{"formula": "orthorhombic VSn2MoO8", "sg": "#44", "xc": "LAK", "density of states within about 0.4 eV of the Fermi energy [states/eV per atom]": 0.170, "spin polarization near EF [%]": 99.99, "max. atomic spin moment ms [μB]": 1.541}
{"formula": "trigonal Be2YNbSi2", "sg": "#164", "case": "neutral boron in an interstitial position (B_{i}), biaxial ε∥ = +2%, (0001) plane in the ordered lattice's basis, cell size 24 atoms", "xc": "DFT-r2SCAN", "density of states within about 0.4 eV of the Fermi energy [states/eV per atom]": 0.247}
{"formula": "Mg4Ag3Au", "sg": "Im-3m", "case": "Sn substituting for Mg, 1 in 16", "xc": "DFT-r2SCAN", "density of states within about 0.4 eV of the Fermi energy [states/eV per atom]": 0.277}
{"formula": "Na3Sn", "sg": "I4/mmm", "case": "In substituting for Sn, 1 in 8", "xc": "DFT-PBEsol", "density of states within about 0.4 eV of the Fermi energy [states/eV per atom]": 0.399}
{"formula": "Pt", "xc": "WC", "density of states within about 0.4 eV of the Fermi energy [states/eV per atom]": 1.540}
{"formula": "rhombohedral SnCSi6", "sg": "#160", "xc": "DFT-PBE", "density of states within about 0.4 eV of the Fermi energy [states/eV per atom]": 0.134}
{"formula": "NbSSe", "case": "ultrathin sheet", "xc": "PW91", "remark": "doubtful", "density of states within about 0.4 eV of the Fermi energy [states/eV per atom]": 0.701}
{"formula": "Chevrel-phase BaMo6S8", "xc": "DFT (LDA)", "density of states within about 0.4 eV of the Fermi energy [states/eV per atom]": 0.493}
{"formula": "L12 ScAl3", "xc": "DFT-r2SCAN", "density of states within about 0.4 eV of the Fermi energy [states/eV per atom]": 0.300}
{"formula": "Zr3C2", "sg": "R3m", "case": "Si substituting for C (site 1 of 2), 25% Si", "xc": "DFT-r2SCAN", "remark": "doubtful: the average over energy may be far from the value at the Fermi level itself, and can even change the other way", "density of states within about 0.4 eV of the Fermi energy [states/eV per atom]": 0.550}
{"formula": "In2BAs3", "sg": "P3m1", "case": "under +3% of biaxial strain in the (0001) plane (on the ordered crystal's own axes)", "xc": "PBE+D3(BJ)", "density of states within about 0.4 eV of the Fermi energy [states/eV per atom]": 0.087}
{"formula": "tetragonal PtNiCu6", "sg": "#123", "case": "gold substitutional on platinum (Au_{Pt}), 1/4 substitution", "xc": "DFT-PBEsol", "remark": "doubtful: the average over energy may be far from the value at the Fermi level itself, and can even change the other way", "density of states within about 0.4 eV of the Fermi energy [states/eV per atom]": 0.553}
{"formula": "rhombohedral Li4MgHg2Ge", "sg": "#160", "case": "neutral lithium on the mercury site (Li_{Hg}) (14-fold site), 32-atom host supercell", "xc": "vdW-DF", "density of states within about 0.4 eV of the Fermi energy [states/eV per atom]": 0.252}
{"formula": "rhombohedral LaMn2Ge", "sg": "#166", "xc": "DFT-PBEsol", "density of states within about 0.4 eV of the Fermi energy [states/eV per atom]": 0.908}
{"formula": "trigonal Ge7C", "sg": "#164", "xc": "DFT-PBE", "density of states within about 0.4 eV of the Fermi energy [states/eV per atom]": 0.112}
{"formula": "Li3Ag3Sn2", "sg": "Pmm2", "case": "under -1% of biaxial strain in the (001) plane (on the ordered crystal's own axes)", "xc": "optB88-vdW", "density of states within about 0.4 eV of the Fermi energy [states/eV per atom]": 0.268}
{"formula": "AlCu", "sg": "P4/mmm", "case": "under +1.5% of biaxial strain in the (001) plane", "xc": "WC", "density of states within about 0.4 eV of the Fermi energy [states/eV per atom]": 0.309}
{"formula": "MnAsO3", "sg": "R3m", "xc": "DFT-PBEsol", "density of states within about 0.4 eV of the Fermi energy [states/eV per atom]": 0.152, "spin polarization near EF [%]": 93.45, "max. atomic spin moment ms [μB]": 3.661}
{"formula": "Co2NiRuSi8", "sg": "Fmmm", "case": "neutral Ru interstitial, 24-atom cell", "xc": "DFT (LDA)", "density of states within about 0.4 eV of the Fermi energy [states/eV per atom]": 0.347}
{"formula": "trigonal Co2GaAl2", "sg": "#156", "case": "zinc substitutional on aluminum (Zn_{Al}) (6-fold site), 1/12 substitution", "xc": "DFT-PBEsol", "density of states within about 0.4 eV of the Fermi energy [states/eV per atom]": 0.741}
{"formula": "CuS", "case": "ultrathin sheet", "xc": "PBE+D2", "remark": "doubtful: the average over energy may be far from the value at the Fermi level itself, and can even change the other way", "density of states within about 0.4 eV of the Fermi energy [states/eV per atom]": 0.400}
{"formula": "IrWO5", "sg": "Amm2", "case": "neutral Li interstitial, 28-atom cell", "xc": "DFT-PBEsol", "density of states within about 0.4 eV of the Fermi energy [states/eV per atom]": 0.280}
{"formula": "trigonal HfWCN", "sg": "#156", "case": "neutral missing nitrogen atom (V_{N}), 36-atom host supercell", "xc": "DFT-r2SCAN", "density of states within about 0.4 eV of the Fermi energy [states/eV per atom]": 0.387}
{"formula": "Zr6Co7Al16", "sg": "Fm-3m", "case": "neutral Zr-on-Co antisite (site 1 of 2), 29-atom cell", "xc": "DFT-PBEsol", "density of states within about 0.4 eV of the Fermi energy [states/eV per atom]": 0.803, "spin polarization near EF [%]": -3.27, "max. atomic spin moment ms [μB]": 0.067}
{"formula": "cubic Mn3IrN", "sg": "#221", "case": "lead substitutional on iridium (Pb_{Ir}), doped with 25% lead", "xc": "DFT-PBE", "remark": "doubtful", "density of states within about 0.4 eV of the Fermi energy [states/eV per atom]": 1.240}
{"formula": "orthorhombic AlBP2", "sg": "#44", "xc": "PBE+D3(BJ)", "density of states within about 0.4 eV of the Fermi energy [states/eV per atom]": 0.148}
{"formula": "trigonal Ga3PAsSb", "sg": "#156", "case": "tellurium substitutional on antimony (Te_{Sb}), 1/4 substitution", "xc": "DFT-PBE", "density of states within about 0.4 eV of the Fermi energy [states/eV per atom]": 0.144}
{"formula": "Ta2WMo2", "sg": "I4mm", "xc": "DFT-PBE", "density of states within about 0.4 eV of the Fermi energy [states/eV per atom]": 0.513}
{"formula": "orthorhombic TiNbSi4", "sg": "#51", "xc": "DFT (LDA)", "density of states within about 0.4 eV of the Fermi energy [states/eV per atom]": 0.357}
{"formula": "TiNb2TaC4", "sg": "P2/m", "case": "Hf substituting for Ta, 1 in 4", "xc": "DFT-PBEsol", "density of states within about 0.4 eV of the Fermi energy [states/eV per atom]": 0.326}
{"formula": "tetragonal Ge5Sn", "sg": "#119", "xc": "DFT-r2SCAN", "remark": "doubtful", "density of states within about 0.4 eV of the Fermi energy [states/eV per atom]": 0.032}
{"formula": "LiInTe2", "sg": "P4/mmm", "case": "neutral Te vacancy (next to 2 In and 4 Li), 32-atom cell", "xc": "DFT-PBEsol", "remark": "doubtful", "density of states within about 0.4 eV of the Fermi energy [states/eV per atom]": 0.363}